Simulation summary

crystal, symmetry, case, method, remark, result
the reaction AlF3* → AlF2* + F* on Al/Co-terminated CoAl(110), -, -, harmonic transition-state theory on optB88-vdW//rev-vdW-DF2, the same calculation in rev-vdW-DF2 missed its lab check on barriers, "log10 of the forward rate constant in s⁻¹ (200 °C) 6.2; log10 of the forward rate constant in s⁻¹ (300 °C) 7.4; log10 of the forward rate constant in s⁻¹ (400 °C) 8.3; log10 of the backward rate constant in s⁻¹ (300 °C, per site at unit coverages) 11.5; log10 of the reaction probability per collision from the gas (300 °C) 0.0"
β-gallium oxide, "C2/m, no. 12", "P_{O} defect, three-coordinate oxygen site (two Ga_tet neighbors), defect charge +1, P relaxed off-center, electron–phonon scattering not included, 1 × 10²⁰ defects per cm³", PBEsol (partly with r2SCAN force constants) + T-matrix and Boltzmann transport, the same calculation in r2SCAN missed its lab check on dopants that give free carriers; the defect's scattering is probably a little low; the longest shear waves are probably too slow, mean phonon-defect scattering rate (1 THz) 0.43 ns⁻¹
the aqueous cleavage of the Si-N bond of SiF3-NH2 (a cluster model of silicon nitride) by HF, -, "3 further explicit waters, etchant at 1 mol/L, associative path", LC-ωPBE-D3(BJ)/SMD//B3LYP-D4, "this method missed its lab check; in ωB97M-V/SMD it lies below a neighboring minimum, so is no barrier from that side", "Gibbs energy of the second transition state relative to the separated reactants (H transfer, 25 °C) -15.0 kJ/mol"
single platinum adatom on one pseudomorphic layer of Pt on Ir(111), -, -, transition-state theory on PBEsol with r2SCAN+rVV10's prefactor, not checked against measurements; the added element's arrangement is assumed, rate per path of hopping in the easiest direction (25 °C) 7.2e+07 s⁻¹; rate per path of hopping in the easiest direction (100 °C) 5.4e+08 s⁻¹; rate per path of hopping in the easiest direction (250 °C) 5.5e+09 s⁻¹; rate per path of hopping in the easiest direction (400 °C) 2e+10 s⁻¹
hydroxyl-covered monoclinic HfO2(-111) with OH densities of 2.3 nm⁻² (terminal) and 2.3 nm⁻² (bridging), -, "Cl atom (in Cl3Ti; bonded to Ti) of the adsorbed product of the step O-H* + TiCl4 → O-TiCl3* + HCl, surface coverage 0.76 nm⁻²", r2SCAN on r2SCAN+rVV10 geometries, the product may have lower forms, "Bader charge of Cl (ground state) -0.57 e; Bader charge of Cl (with the core hole, counting its charge) 0.10 e; adsorbate's gain of Bader electrons with the core hole (which overstates the charge transfer) 0.29"
SiMe3(NMe2) adsorbed on bare monoclinic ZrO2(-111), -, "adsorbed as the whole molecule, 0.75 per square nanometre", r2SCAN+rVV10, not checked against measurements, adsorption energy (negative if bound) -1.34 eV
the gas-phase dissociative electron attachment e⁻ + InHBr → InH⁻ + Br, -, -, ωB97M-V//ωB97X-D3(BJ), not checked against measurements, thermochemical threshold energy at 0 K 1.88 eV
neutral Sc atom interacting with a neutral Hf atom in vacuum, -, "lowest-energy state found, with respect to the isolated atoms", scalar-relativistic ωB97M-V, not checked against measurements, interaction energy (0.3 Å apart) 8568.9 eV; interaction energy (0.35 Å apart) 5708.6 eV; interaction energy (0.4 Å apart) 3905.4 eV; interaction energy (0.45 Å apart) 2718.6 eV; interaction energy (0.5 Å apart) 1938.7 eV; interaction energy (0.6 Å apart) 1058.7 eV
zinc-blende GaAs, F-43m, "Ni on Ga's site, net spin 2 μB at charge -1 and 1 μB at charge -2", DD-r2SCAN, -, mass-weighted displacement ΔQ between the charge states (-1/-2) 2.30 amu^½ Å; largest displacement of an atom between the charge states (-1/-2) 0.12 Å
HF adsorbed on Ru(0001) precovered with 5.9 I per nm², -, 1.02 nm² cell, r2SCAN+rVV10//rev-vdW-DF2, the same calculation in rev-vdW-DF2 missed its lab check on clean surfaces, adsorption energy (negative if bound) -0.49 eV; change in adsorption energy from the clean surface (positive if weaker) -0.17 eV
the gas-phase ion-pair formation e⁻ + CH2(SiMe3)2 → (CH3)2SiCH2Si(CH3)3⁺ (rearranged) + CH3⁻ + e⁻, -, parent molecule: bis(trimethylsilyl)methane, ωB97M-V//ωB97X-D3(BJ), not checked against measurements, thermochemical threshold energy at 0 K 9.50 eV
methylated amorphous SiO2 with 2.8 × 10¹⁴ Si-CH3/cm² and 1.4 × 10¹⁴ OH/cm² (SiOCH model), -, "reaction Ru(dmbd)(CO)3 → Ru(dmbd)(CO)2* + CO (Ru(dmbd)(CO)3 = tricarbonyl(2,3-dimethylbutadiene)ruthenium) at a full inhibitor layer of bis(dimethylamino)dimethylsilane (bound by SiMe2(NMe2)2 + H* → SiC4H12N* + C2H7N; 0.7 per nm²), simulation cell cross-section 1.45 nm²", ωB97M-V//r2SCAN+rVV10, not checked against measurements; a spectator ligand has slipped on or left its metal; one patch of a glass that a learned potential made; the slab may have a lower form, reaction energy (from the separated reactants to the separated products) 2.01 eV
amorphous Ga-Zn-O with Ga:Zn = 1:5, -, "H atom (neighbours Zn at 1.72 Å (which has 3 O); nearest O at 2.41 and 2.43 Å) with the most spin in its sphere at an O vacancy holding two H (charge +1; as two H on metals; the missing O was bonded to 2 Ga and 1 Zn; nearest metals Ga at 1.7 Å, Zn at 1.8 Å, Ga at 2.9 Å, Zn at 3.5 Å and Zn at 3.5 Å)", HSE06 on r2SCAN geometries, a learned potential made the glass; this form is never the stable one in HSE06, isotropic ¹H hyperfine coupling 945 MHz; principal ¹H hyperfine value (smallest in size) 944 MHz; principal ¹H hyperfine value (middle in size) 944 MHz; principal ¹H hyperfine value (largest in size) 947 MHz
low-density a-InGaZnO4 model with ρ = 5.24 g·cm⁻³, -, "O atom (bonded to 1 In and 2 Zn; to 2 In and 2 Zn without the defect; 3.08 Å from the defect) at an O vacancy (charge +2; the missing O was bonded to 3 In and 1 Zn; nearest metals In at 2.4 Å, In at 2.6 Å, Zn at 2.8 Å, In at 3.2 Å and Zn at 3.3 Å)", LAK on r2SCAN geometries, such values missed their lab check; a learned potential made the glass; includes a lasting rearrangement of the glass, quadrupole coupling C_Q of ¹⁷O 4.35 MHz
beta-silicon carbide, -, "H_{i}-V_{C}, most favourable atomic arrangement for each defect charge", HSE06, not checked against measurements, "change in formation energy at a hydrostatic volume change of -1.5% (charge +1, Fermi level at the valence band top) 15 meV; change in formation energy at a hydrostatic volume change of +1.5% (charge +1, Fermi level at the valence band top) -22 meV; change in formation energy at -2% biaxial strain in the (001) plane in the most favourable orientation (charge +1, Fermi level at the valence band top) -342 meV; change in formation energy at +2% biaxial strain in the (001) plane in the most favourable orientation (charge +1, Fermi level at the valence band top) -87 meV; change in formation energy at -1% strain under uniaxial stress along [110] in the most favourable orientation (charge +1, Fermi level at the valence band top) -66 meV; change in formation energy at +1% strain under uniaxial stress along [110] in the most favourable orientation (charge +1, Fermi level at the valence band top) -30 meV"
"hydroxylated α-Al2O3(0001), with 15.3 bridging OH per nm²", -, "C atom (bonded to 3 H and Zn; one of 2 alike) of intact adsorbed ZnMe2, coverage 0.73 per nm²", HSE06 ΔSCF on r2SCAN+rVV10 geometries, not checked against measurements, core-level C 1s binding-energy shift (relative to C bonded to 3 H and Zn in gaseous ZnMe2) -1.63 eV
amorphous In-Ga-O with In:Ga = 2:1, -, "O atom (bonded to 2 In and 1 Ga; to 3 In and 1 Ga without the defect; 2.19 Å from the defect) at interstitial H (charge -1; as a hydroxyl; nearest metals Ga at 2.4 Å, In at 2.6 Å, In at 2.6 Å, Ga at 2.8 Å and In at 2.9 Å)", HSE06 on r2SCAN geometries, "such values missed their lab check; a learned potential made the glass; metals trap two of the electrons, and in HSE06 such forms are almost never as stable as charge +1", quadrupole coupling C_Q of ¹⁷O 4.52 MHz
gas-phase EI fragmentation pathway Ta(GeH3)Cl4 + e⁻ → Ta(GeH3)Cl3 + Cl⁺ + 2e⁻, -, -, B2GP-PLYP-D3(BJ)//ωB97X-D3(BJ), not checked against measurements, thermochemical threshold energy at 0 K 16.85 eV
bcc cesium, -, r2SCAN-relaxed structure, r2SCAN + spin-orbit coupling + Boltzmann transport with a constant relaxation time, the same calculation in r2SCAN missed its lab check on Hall coefficients for a constant mean free path, ordinary weak-field Hall coefficient at 295 K (negative if electron-like) -7.42 ×10⁻¹⁰ m³/C
layer of CH3 adsorbed on the silicon/titanium-terminated (131) face of TiSi2 in the C54 structure (indexed with a < b < c), -, cell cross-section 1.11 nm^2, RPBE//rev-vdW-DF2, not checked against measurements; the surface itself rearranges, mean adsorption energy per adsorbate (negative if bound) (10.0 per nm²) -1.29 eV; mean adsorption energy per adsorbate (negative if bound) (10.9 per nm²) -1.12 eV
cyclo[C(CH2CH3)(SiH2)CHCHCHCH](ad) → C2H5C5H4(ad) + SiH2(ad) on NiSi(111) (Ni/Si termination), -, -, rev-vdW-DF2, "a lower path, on which other bonds change too, may exist", C-Si distance in the transition state (breaking bond) 2.47 Å; magnitude of the transition state's imaginary frequency (rigid slab) 53 cm-1; net Bader charge on the adsorbate in the transition state -0.17 e; zero-point correction to the forward barrier -0.01 eV
reaction SiH2I2* → SiH2I* + I* on Si-terminated PtSi(011) (axes b < a < c) precovered with 3.8 CH2CHCH2 per nm², -, cell cross-section 1.58 nm^2, r2SCAN+rVV10//rev-vdW-DF2, "the same calculation in rev-vdW-DF2 missed its lab check on clean surfaces' barriers; the barrier may be too high, as the path starts above the reactants' lowest state", activation barrier from the adsorbed reactant 1.12 eV; reverse activation barrier from the separately adsorbed products 1.94 eV; energy of the transition state relative to the gas-phase reactant 0.55 eV
perovskite SrTiO3 with 1 La for Sr and 1 Al for Ti in 4 formula units, -, "lowest arrangement found, (110) film at -2% biaxial strain, space group Pm", DD-PBE0 on r2SCAN+rVV10 geometries, not checked against measurements; for one orientation of the dopants; its symmetry isn't settled, calculated band gap 3.48 eV
surface reaction OSiO_ads → SiO_ads + O_ads on single-crystal Rh(211), -, -, RPBE//rev-vdW-DF2, -, activation barrier from the adsorbed reactant 1.46 eV